{"formula": "Hf3Rh2CuGaAl2", "sg": "Amm2", "xc": "r²SCAN+SOC", "calculated band-gap energy [eV]": 0.0}
{"formula": "tetragonal Sc4TiN4", "sg": "I4/m", "case": "(100) face, thickness t = 7.0 Å", "xc": "HSE06", "calculated band-gap energy [eV]": 0.0}
{"formula": "Ti2ZrMoSe8", "sg": "C2/m", "case": "sheet, 1 layer", "xc": "rVV10", "calculated band-gap energy [eV]": 0.0}
{"formula": "cubic platinum", "sg": "Fm-3m", "case": "(001) face, thickness t = 9.8 Å", "xc": "HSE06", "calculated band-gap energy [eV]": 0.0, "experimental value": "bulk Pt (Fm-3m): band gap 0 eV (a metal, no gap)"}
{"formula": "Cs2AuCuSeS", "sg": "P1", "xc": "M08-SO", "remark": "doubtful: the step to a band edge, which was taken from another method's bands, may not hold here", "calculated band-gap energy [eV]": 4.3}
{"formula": "Sc3AgIn2", "sg": "P4/mmm", "case": "(110) surface, 4.7 Å film", "xc": "PBEsol", "calculated band-gap energy [eV]": 0.0}
{"formula": "tetragonal CaPb", "sg": "P4/mmm", "case": "(110) face, thickness t = 12.6 Å", "xc": "r2SCAN", "calculated band-gap energy [eV]": 0.0}
{"formula": "Ga2PSb", "sg": "Pmc21", "xc": "HSE03", "calculated band-gap energy [eV]": 0.7}